Calculated properties

With PBE+D3(BJ), we obtain for a neutral Ge vacancy in antifluorite Mg2Ge (Fm-3m) (24-atom cell, Mg-rich) (remark: doubtful: it includes the strain energy of another functional's geometry) an E_f of 1.70 eV.
With PBE, we obtain for the point defect In(Co)^0 in Co3In2S2 (R-3m) (28-atom cell, from the pure elements) (remark: doubtful: it includes the strain energy of another functional's geometry) an E_f of 2.35 eV.
Calculations on the (11-20) surface of TiNbAlC (P-6m2) (7.6 Å film) with r²SCAN yield a surface energy of 2.68 J m⁻².
With PBEsol, we obtain for In3AlO6 (R3) a formation energy per atom of -1.95 eV/atom.
Calculations on a nanosheet of PbHgSe2 (R3m) (1 layer) with r2SCAN+D3(BJ) (remark: doubtful) yield an IP of 6.00 eV.
With PBEsol, we obtain for a BaNbMnAs2(100) slab (I-4m2) (8.0 Å film) a workfunction of 3.73 eV.
With PBE0+D3(BJ), we obtain for V substituting for Ti in TiO2 (Imma) (under +3% of biaxial strain in the (100) plane, 1 in 10) a theoretical energy separation between the highest filled and lowest empty states of 3.366 eV, a total spin moment ms of the cell of 1 μB and a maximum local spin moment of 0.780 μB.
Calculations on the point defect Nb(V) in a sheet of VSe2 (under +1.5% of biaxial strain in its plane, 25% Nb) with PBE (remark: not the ground state; doubtful) yield a total spin moment ms of the cell of 2.429 μB and a maximum local spin moment of 1.005 μB.
Calculations on a WMo5(100) slab (P2/m) (8.1 Å film) with r²SCAN yield an electronic density of states near the Fermi level (within about 0.2 eV) of 0.735 states/eV per atom.
Calculations on the point defect Ge(Si) (next to 4 Al, 1 Si and 5 W) in W2AlSi3 (P4mm) (1 in 12) with PBE yield an electronic density of states near the Fermi level (within about 0.4 eV) of 0.333 states/eV per atom.
With PBEsol, we obtain for TaWSi4 (C2/m) an average volume per atom of 13.9 A^3/atom.
Calculations on As substituting for O (next to 2 Ti) in Ti3SiO8 (P-4m2) (1 in 16) with WC yield a total spin moment ms of the cell of 1 μB and a maximum local spin moment of 0.286 μB.